Computed values

compound; case; functional; remark; result
non-crystalline In–Ga–Zn oxide with [In]:[Ga]:[Zn] = 5:1:3; "metal with a share of the trapped electrons at interstitial H (charge -1; with two electrons trapped on metals)"; HSE06 on r²SCAN geometries; "such values missed their lab check; a learned potential made the glass; most sites may ionize in a larger cell; most sites include a lasting rearrangement of the glass; most sites are probably less stable than at charge +1"; "arithmetic mean of the unsigned ⁶⁷Zn quadrupole couplings C_Q (eQV_zz/h) at 5 such zinc sites 21.5 MHz; minimum absolute nuclear quadrupole coupling constant C_Q of zinc-67 among 5 sites where that atom is zinc 18.6 MHz; ⁶⁷Zn C_Q magnitude (max of 5 Zn sites) 23.5 MHz; standard deviation (1σ) of the magnitude of the ⁶⁷Zn quadrupolar coupling constant C_Q over 5 Zn sites 2.5 MHz"
InGaZnO4 with an amorphous structure; "metal with a share of the trapped electrons at an O vacancy holding one H (charge -1; with two electrons trapped on metals)"; HSE06 on r²SCAN geometries; "such values missed their lab check; a learned potential made the glass; some sites may ionize in a larger cell; some sites include a lasting rearrangement of the glass; most sites are probably less stable than at charge +1"; "arithmetic mean of the unsigned ⁶⁷Zn quadrupole couplings C_Q (eQV_zz/h) at 19 such zinc sites 22.5 MHz; minimum absolute nuclear quadrupole coupling constant C_Q of zinc-67 among 19 sites where that atom is zinc 9.6 MHz; ⁶⁷Zn C_Q magnitude (max of 19 Zn sites) 49.0 MHz; standard deviation (1σ) of the magnitude of the ⁶⁷Zn quadrupolar coupling constant C_Q over 19 Zn sites 10.5 MHz; size of the quadrupole coupling C_Q of ⁶⁷Zn (mean over the 3 sites where it's bonded to 2 O and 1 H) 30.6 MHz; size of the quadrupole coupling C_Q of ⁶⁷Zn (mean over the 12 sites where it's bonded to 3 O) 20.8 MHz"
amorphous In-Ga-Zn oxide (In:Ga:Zn = 2:1:1); metal with a share of the trapped electrons at an O vacancy (charge 0); HSE06 on r²SCAN geometries; "such values missed their lab check; a learned potential made the glass; some sites may ionize in a larger cell"; "arithmetic mean of the unsigned ⁶⁷Zn quadrupole couplings C_Q (eQV_zz/h) at 5 such zinc sites 24.5 MHz; minimum absolute nuclear quadrupole coupling constant C_Q of zinc-67 among 5 sites where that atom is zinc 16.1 MHz; ⁶⁷Zn C_Q magnitude (max of 5 Zn sites) 45.9 MHz; standard deviation (1σ) of the magnitude of the ⁶⁷Zn quadrupolar coupling constant C_Q over 5 Zn sites 12.5 MHz; ⁷¹Ga QCC magnitude (C_Q), avg. of 16 sites where the metal is Ga 19.3 MHz; minimum absolute ⁷¹Ga quadrupolar coupling constant C_Q among 16 sites where that atom is Ga 12.0 MHz"
a-In-Zn-O (cation ratio In:Zn = 2:1); metal atom (of those within 4 Å) whose 1s level changes most at interstitial H (charge +1); LAK on r²SCAN geometries; "such values missed their lab check; a learned potential made the glass; some sites include a lasting rearrangement of the glass"; "arithmetic mean of the unsigned ⁶⁷Zn quadrupole couplings C_Q (eQV_zz/h) at 4 such zinc sites 16.4 MHz; minimum absolute nuclear quadrupole coupling constant C_Q of zinc-67 among 4 sites where that atom is zinc 12.0 MHz; ⁶⁷Zn C_Q magnitude (max of 4 Zn sites) 20.6 MHz; standard deviation (1σ) of the magnitude of the ⁶⁷Zn quadrupolar coupling constant C_Q over 4 Zn sites 3.5 MHz"
non-crystalline In–Ga–Zn oxide with [In]:[Ga]:[Zn] = 1:3:6; metal with a share of the trapped electrons at an O vacancy (charge 0); r²SCAN; "such values missed their lab check; a learned potential made the glass; some sites include a lasting rearrangement of the glass"; "arithmetic mean of the unsigned ⁶⁷Zn quadrupole couplings C_Q (eQV_zz/h) at 8 such zinc sites 19.0 MHz; minimum absolute nuclear quadrupole coupling constant C_Q of zinc-67 among 8 sites where that atom is zinc 12.9 MHz; ⁶⁷Zn C_Q magnitude (max of 8 Zn sites) 27.5 MHz; standard deviation (1σ) of the magnitude of the ⁶⁷Zn quadrupolar coupling constant C_Q over 8 Zn sites 5.2 MHz"
non-crystalline In–Ga–Zn oxide with [In]:[Ga]:[Zn] = 1:1:4; metal atom (of those within 4 Å) whose 1s level changes most at an O vacancy (charge +2); LAK on r²SCAN geometries; "such values missed their lab check; a learned potential made the glass; some sites include a lasting rearrangement of the glass"; "arithmetic mean of the unsigned ⁶⁷Zn quadrupole couplings C_Q (eQV_zz/h) at 11 such zinc sites 44.6 MHz; minimum absolute nuclear quadrupole coupling constant C_Q of zinc-67 among 11 sites where that atom is zinc 19.5 MHz; ⁶⁷Zn C_Q magnitude (max of 11 Zn sites) 55.7 MHz; standard deviation (1σ) of the magnitude of the ⁶⁷Zn quadrupolar coupling constant C_Q over 11 Zn sites 12.3 MHz; size of the quadrupole coupling C_Q of ⁶⁷Zn (mean over the 7 sites where it's bonded to 3 O) 51.4 MHz; size of the quadrupole coupling C_Q of ⁶⁷Zn (mean over the 4 sites where it's bonded to 4 O) 32.7 MHz"
a-In-Zn-O (cation ratio In:Zn = 1:2); nearest metal to an H on metal at an O vacancy holding one H (charge +1); r²SCAN; "such values missed their lab check; a learned potential made the glass; some sites include a lasting rearrangement of the glass"; "arithmetic mean of the unsigned ⁶⁷Zn quadrupole couplings C_Q (eQV_zz/h) at 5 such zinc sites 21.8 MHz; minimum absolute nuclear quadrupole coupling constant C_Q of zinc-67 among 5 sites where that atom is zinc 17.8 MHz; ⁶⁷Zn C_Q magnitude (max of 5 Zn sites) 27.6 MHz; standard deviation (1σ) of the magnitude of the ⁶⁷Zn quadrupolar coupling constant C_Q over 5 Zn sites 4.5 MHz"
non-crystalline In–Ga–Zn oxide with [In]:[Ga]:[Zn] = 3:1:1; "nearest metal to an H on metal at an O vacancy holding one H (charge -1; with two electrons trapped on metals)"; LAK on r²SCAN geometries; "such values missed their lab check; a learned potential made the glass; most sites may ionize in a larger cell; most sites are probably less stable than at charge +1"; "arithmetic mean of the unsigned ⁶⁷Zn quadrupole couplings C_Q (eQV_zz/h) at 5 such zinc sites 19.4 MHz; minimum absolute nuclear quadrupole coupling constant C_Q of zinc-67 among 5 sites where that atom is zinc 15.8 MHz; ⁶⁷Zn C_Q magnitude (max of 5 Zn sites) 24.3 MHz; standard deviation (1σ) of the magnitude of the ⁶⁷Zn quadrupolar coupling constant C_Q over 5 Zn sites 3.3 MHz"
non-crystalline In–Ga–Zn oxide with [In]:[Ga]:[Zn] = 4:2:3; "metal with a share of the trapped electrons at interstitial H (charge -1; with two electrons trapped on metals)"; HSE06 on r²SCAN geometries; "such values missed their lab check; a learned potential made the glass; most sites may ionize in a larger cell; some sites include a lasting rearrangement of the glass; most sites are probably less stable than at charge +1"; "arithmetic mean of the unsigned ⁶⁷Zn quadrupole couplings C_Q (eQV_zz/h) at 5 such zinc sites 19.2 MHz; minimum absolute nuclear quadrupole coupling constant C_Q of zinc-67 among 5 sites where that atom is zinc 9.9 MHz; ⁶⁷Zn C_Q magnitude (max of 5 Zn sites) 29.8 MHz; standard deviation (1σ) of the magnitude of the ⁶⁷Zn quadrupolar coupling constant C_Q over 5 Zn sites 7.7 MHz"
non-crystalline In–Ga–Zn oxide with [In]:[Ga]:[Zn] = 3:1:2; nearest metal to an H on metal at an O vacancy holding one H (charge +1); LAK on r²SCAN geometries; "such values missed their lab check; a learned potential made the glass; some sites include a lasting rearrangement of the glass"; "arithmetic mean of the unsigned ⁶⁷Zn quadrupole couplings C_Q (eQV_zz/h) at 8 such zinc sites 18.1 MHz; minimum absolute nuclear quadrupole coupling constant C_Q of zinc-67 among 8 sites where that atom is zinc 7.5 MHz; ⁶⁷Zn C_Q magnitude (max of 8 Zn sites) 34.9 MHz; standard deviation (1σ) of the magnitude of the ⁶⁷Zn quadrupolar coupling constant C_Q over 8 Zn sites 8.2 MHz"
amorphous In-Ga-Zn oxide (In:Ga:Zn = 5:1:6); "nearest metal to an H on metal at an O vacancy holding one H (charge -1; with two electrons trapped on metals)"; LAK on r²SCAN geometries; "such values missed their lab check; a learned potential made the glass; most sites may ionize in a larger cell; some sites include a lasting rearrangement of the glass; most sites are probably less stable than at charge +1"; "arithmetic mean of the unsigned ⁶⁷Zn quadrupole couplings C_Q (eQV_zz/h) at 4 such zinc sites 19.0 MHz; minimum absolute nuclear quadrupole coupling constant C_Q of zinc-67 among 4 sites where that atom is zinc 12.4 MHz; ⁶⁷Zn C_Q magnitude (max of 4 Zn sites) 24.5 MHz; standard deviation (1σ) of the magnitude of the ⁶⁷Zn quadrupolar coupling constant C_Q over 4 Zn sites 5.0 MHz"
amorphous In-Ga-Zn oxide (In:Ga:Zn = 1:1:2); nearest metal to an H on metal at an O vacancy holding one H (charge +1); LAK on r²SCAN geometries; "such values missed their lab check; a learned potential made the glass; some sites include a lasting rearrangement of the glass"; "arithmetic mean of the unsigned ⁶⁷Zn quadrupole couplings C_Q (eQV_zz/h) at 9 such zinc sites 24.7 MHz; minimum absolute nuclear quadrupole coupling constant C_Q of zinc-67 among 9 sites where that atom is zinc 19.5 MHz; ⁶⁷Zn C_Q magnitude (max of 9 Zn sites) 40.2 MHz; standard deviation (1σ) of the magnitude of the ⁶⁷Zn quadrupolar coupling constant C_Q over 9 Zn sites 7.2 MHz; ⁷¹Ga QCC magnitude (C_Q), avg. of 5 sites where the metal is Ga 15.3 MHz; minimum absolute ⁷¹Ga quadrupolar coupling constant C_Q among 5 sites where that atom is Ga 12.0 MHz"